With r²SCAN, we obtain for La2SiO4CN2 in P21/c, #14 an atomic volume of 13 Å3/atom.
With r2SCAN+U, we obtain for ScFeSrO4 in R3m, #160 a net magnetic moment μ of 0.0 Bohr magnetons per atom.
Calculations on VSn3Sr4O12 in P21/m, #11 with r2SCAN+U yield a formation enthalpy of -2.6 eV atom⁻¹.
Calculations on CoK2O2 in Pnma, #62 with r2SCAN+rVV10 yield a site magnetic moment (max.) of 2.16 μ_B, a saturation magnetisation μ_0M_s of 0.00 T and an E(lowest non-FM order) − E(FM) of -100.4 meV per magnetic atom.